Calculated properties

[r2SCAN meta-GGA] tetragonal Ba2Pd3Sn4Ge in P-4m2: states at Fermi level with spin-orbit coupling = 0.46 per eV per atom
[r2SCAN meta-GGA] tetragonal La2PdPt4Ga3 in P-4m2: states at Fermi level with spin-orbit coupling = 0.40 per eV per atom
[r2SCAN meta-GGA] tetragonal Ti2NiIr2CuGa2 in P-4m2: states at Fermi level with spin-orbit coupling = 0.44 per eV per atom
[r2SCAN meta-GGA] orthorhombic Y3RhIr2 in Cmmm: states at Fermi level with spin-orbit coupling = 0.33 per eV per atom, cohesive energy with spin-orbit coupling = 5.90 eV/atom
[r2SCAN+rVV10] Y6SnTe2Se3 in C2/m: states at Fermi level with spin-orbit coupling = 0.39 per eV per atom
[r2SCAN meta-GGA] monoclinic CuAuSe4 in P2/c: states at Fermi level with spin-orbit coupling = 0.016 per eV per atom
[r2SCAN meta-GGA] Ta6VOs in I4/mmm: states at Fermi level with spin-orbit coupling = 0.77 per eV per atom, cohesive energy with spin-orbit coupling = 7.40 eV/atom
[r2SCAN meta-GGA] Mg2NiPt in I4/mmm: states at Fermi level with spin-orbit coupling = 0.25 per eV per atom, cohesive energy with spin-orbit coupling = 3.80 eV/atom
[r2SCAN meta-GGA] orthorhombic Th3AgC in Cmcm: states at Fermi level with spin-orbit coupling = 0.80 per eV per atom
[r2SCAN meta-GGA] tetragonal Ni5PtSn2 in I4/mmm: states at Fermi level with spin-orbit coupling = 0.46 per eV per atom
[r2SCAN meta-GGA] tetragonal Ir8Cu in I4/mmm: states at Fermi level with spin-orbit coupling = 1.04 per eV per atom, cohesive energy with spin-orbit coupling = 6.04 eV/atom
[r2SCAN meta-GGA] BaPt3P in P4/nmm: states at Fermi level with spin-orbit coupling = 0.49 per eV per atom
[r2SCAN meta-GGA] tetragonal La2Ni4IrSb3 in P-4m2: states at Fermi level with spin-orbit coupling = 0.80 per eV per atom
[r2SCAN meta-GGA] Ag4Au3In in C2/m: states at Fermi level with spin-orbit coupling = 0.27 per eV per atom
[r2SCAN meta-GGA] orthorhombic HfTaAs in Pnma: states at Fermi level with spin-orbit coupling = 0.41 per eV per atom
[r2SCAN meta-GGA] Y2Pt3GeSi4 in P-4m2: states at Fermi level with spin-orbit coupling = 0.27 per eV per atom
[r2SCAN meta-GGA] SrAu2Ga3 in C2/m: states at Fermi level with spin-orbit coupling = 0.39 per eV per atom
[r2SCAN meta-GGA] orthorhombic YRh2Sn4 in Pnma: states at Fermi level with spin-orbit coupling = 0.28 per eV per atom
[r2SCAN meta-GGA] Y2AuAl8 in P4/mmm: states at Fermi level with spin-orbit coupling = 0.35 per eV per atom
[r2SCAN meta-GGA] hexagonal Hf3Ti2Ge3 in P63/mcm: states at Fermi level with spin-orbit coupling = 0.44 per eV per atom
[r2SCAN meta-GGA] orthorhombic ordered Hf0.5Ti0.5Au3 in Pmm2: states at Fermi level with spin-orbit coupling = 0.39 per eV per atom
[r2SCAN meta-GGA] Sc3Pt3Al8 in C2/m: states at Fermi level with spin-orbit coupling = 0.34 per eV per atom, cohesive energy with spin-orbit coupling = 4.88 eV/atom
[r2SCAN meta-GGA] orthorhombic Pt3Cu2Al in Cmmm: states at Fermi level with spin-orbit coupling = 0.31 per eV per atom, cohesive energy with spin-orbit coupling = 5.02 eV/atom
[r2SCAN meta-GGA] tetragonal LaPt2CuZn in I-4m2: states at Fermi level with spin-orbit coupling = 0.43 per eV per atom, cohesive energy with spin-orbit coupling = 4.65 eV/atom